crystal; symmetry; system; theory; result
hafnium tin sulfide HfSnS4; #156; [1-100] axis strained by +4.5%, remaining dimensions unchanged; r2SCAN+D3(BJ); "energy relative to the unstrained cell 19.05 meV/atom; uniaxial stress, positive in tension 5.690 GPa"
MgCdZn2Se2S2; #5; under biaxial strain of -1.5% in the (001) plane; MACE-MPA-0 (machine-learned potential); "energy relative to the unstrained cell 2.544 meV/atom; mean in-plane stress, positive in tension -1.135 GPa"
O1-nickel dioxide; -; +2.4% [1-100]/[0001] shear strain; r2SCAN+D3(BJ); "energy relative to the unstrained cell 0.166 meV/atom; shear stress 0.216 GPa"
copper scandium aluminum selenide Cu2ScAlSe4; #121; +1.5% (001) biaxial strain, out-of-plane dimension fixed; BLYP; "energy relative to the unstrained cell 3.907 meV/atom; mean in-plane stress, positive in tension 1.703 GPa"